- bare anatase TiO2(101), surface Ti atom (bonded to 5 O, and to Cl of the adsorbate; 0.7 Å below the adsorbate-free surface's top heavy atom) beside intact adsorbed AlMe2Cl, coverage 0.86 per nm²: r²SCAN ΔSCF on r²SCAN+rVV10 geometries (remark: its lab check passed, but had no case like this; less sure, as electrons probably drifted into a level that the hole pulls down; less sure for a transition metal in a compound) E$_B$(Ti 2p3/2) − E$_B$(substrate Ti 2p3/2) -0.06 eV, Ti 2p3/2 core-level shift from the substrate line (final-state part only) 0.08 eV
- pristine TiN(100), surface Ti atom (bonded to 5 N, and to O of the adsorbate; level with the adsorbate-free surface's top heavy atom) beside intact adsorbed WOCl4, coverage 0.86 per nm²: RPBE ΔSCF on r²SCAN+rVV10 geometries (remark: its lab check passed, but had no case like this) E$_B$(Ti 2p3/2) − E$_B$(substrate Ti 2p3/2) 0.23 eV
- bare C54-TiSi2(001), surface Ti atom (bonded to 8 Si, and to Se of the adsorbate; level with the adsorbate-free surface's top heavy atom) beside intact adsorbed H2Se, coverage 0.64 per nm²: r²SCAN ΔSCF on r²SCAN+rVV10 geometries (remark: its lab check passed, but had no case like this; the thin slab distorts; the surface is metastable, as it has a lower form; at best metastable, as a reacted form is lower) E$_B$(Ti 2p3/2) − E$_B$(substrate Ti 2p3/2) 0.48 eV, Ti 2p3/2 XPS shift due to initial-state effects, measured from the substrate's own peak 0.81 eV, Ti 2p3/2 core-level shift from the substrate line (final-state part only) -0.33 eV